DFT (PBEsol) run on TmPt4Hg (space group F-43m) (remark: 4f moments left out) finished: net spin moment = 0.00 μB/atom
r2SCAN meta-GGA run on Mg3B2N4 (space group P4_2/mcm) finished: net spin moment = 0.00 μB/atom
r²SCANh run on KLi2As (space group R-3m) finished: net spin moment = 0.00 μB/atom
r2SCAN meta-GGA run on LiBaTaO4 (space group I-4) finished: net spin moment = 0.00 μB/atom
r2SCAN meta-GGA run on YPaPt2 (space group Pmmn) finished: net spin moment = 0.00 μB/atom
r²SCAN+rVV10 run on AgBiTeBr2 (space group Cmcm) finished: net spin moment = 0.00 μB/atom
r2SCAN meta-GGA run on Gd2Cu2Cd (space group P4/mbm) finished: net spin moment = 3.09 μB/atom
optB86b-vdW run on CsSrBr3 (space group Cmcm) finished: net spin moment = 0.00 μB/atom